Simulation summary

α-cristobalite SiO₂(101) with 4.9 Q³ silanols/nm², C atom (in C6H16NSi; bonded to 3 H and C; one of 2 alike) of the adsorbed product of the step O-H* + SiMe3(NEt2) → O-SiMe2(NEt2)* + CH4, coverage 0.61 per nm²
functional: r2SCAN+rVV10
remark: the product may have lower forms
bonded C–H distance: 1.09 Å
length of the C–C bond: 1.52 Å
height z (z = 0 at the top heavy atom of the adsorbate-free surface): 1.7 Å